Crystal	Space group	Case	Functional	μ(Y) [μB]	Relaxation volume [Å3]	d_min(Y-Si) [angstrom]	d_min(Y-Ti) [angstrom]
Ti5Si3	P63/mcm	Y on Ti's site, the lowest of the inequivalent sites	r2SCAN	0	12.1	2.68	3.15